ClLiO4 [I-42m] | DFT-PBEsol (remark: without LO-TO splitting) | top zone-centre optical mode 1082 cm⁻¹
CoInSc2 [P4/mmm], (100)-plane biaxial strain: -1.5% | PET-OMat-S (machine-learned potential) (remark: without LO-TO splitting) | top zone-centre optical mode 266 cm⁻¹
MgCaSe2 [R3m] | GAM (remark: without LO-TO splitting) | top zone-centre optical mode 273 cm⁻¹
NbMo3Pd8 [C2/m] | PET-OMat-S (machine-learned potential) (remark: without LO-TO splitting) | top zone-centre optical mode 211 cm⁻¹
HgSTe4Zn4 [R3m], +1% strain along [1-100], no Poisson relaxation | Stillinger-Weber (force field) (remark: without LO-TO splitting) | top zone-centre optical mode 391 cm⁻¹
GeNi2Pd2Si [P4mm] | DFT-PBEsol (remark: without LO-TO splitting) | top zone-centre optical mode 415 cm⁻¹
Br2ClHRb4 [P2/m] | DFT-PBEsol (remark: without LO-TO splitting) | top zone-centre optical mode 450 cm⁻¹
Sn2GaO [R3m] | hybrid DFT (HSE06) (remark: without LO-TO splitting) | top zone-centre optical mode 403 cm⁻¹
B4VZr2 [Immm] | DFT (r2SCAN) (remark: without LO-TO splitting) | top zone-centre optical mode 877 cm⁻¹
TaRuCo [P63/mmc], +3% uniaxial strain along [0001] | DFT (r2SCAN) (remark: without LO-TO splitting) | top zone-centre optical mode 260 cm⁻¹
Pb4ZnS5 [I4] | DFT-PBEsol (remark: without LO-TO splitting) | top zone-centre optical mode 239 cm⁻¹
HTeTl [P-1] | r²SCAN+rVV10 (remark: doubtful: it relaxed to a cell whose proportions differ from the given one's by over 8%; without LO-TO splitting) | top zone-centre optical mode 4335 cm⁻¹